* Ba₃Ti₂SnO₉ (P4/mmm), under 8 GPa pressure: optB88-vdW me* 0.63 m_0
* Ca2Mg2MnO5 (R-3m): PBE+U maximum site-projected spin moment 4.590 Bohr magnetons
* ordered Sn₀.₅Ge₀.₅O (P4/nmm), ε_biax = -0.8% in the (001) plane: LDA hole effective mass (harmonic mean over directions) 1.154 m_0, strain-induced change in total energy 1.536 meV/atom, mean biaxial stress (tension positive) -1.979 GPa
* zinc monoxide, nanosheet, biaxial strain ε∥ = +0.75%: LDA (VWN) calculated energy band gap 0.7 eV
* Ni₃AgN (Pm-3m): GGA-PBEsol mass per unit volume 9.241 g/cm³, mean nearest-neighbor separation 2.041 Å, lattice constant a 3.769 Å, ⟨dNN⟩ (Ni site, 2-fold coordination) 1.885 Å
* Na₂BaNBr (P4/mmm): PET-OMat-S (machine-learned potential) (remark: without LO-TO splitting) highest optical phonon frequency at Γ 315 cm^-1
* tetragonal perovskite lead(II) titanate, -2.25% strain applied along the [001] axis: GGA-PBE strain-induced change in total energy 0.854 meV/atom, uniaxial tensile stress (negative in compression) -0.570 GPa
* ordered Sc₀.₅In₀.₅N (Pmm2), ε_biax = +1.5% in the (001) plane: MACE-MPA-0 (machine-learned potential) strain-induced change in total energy 6.383 meV/atom, mean biaxial stress (tension positive) 5.458 GPa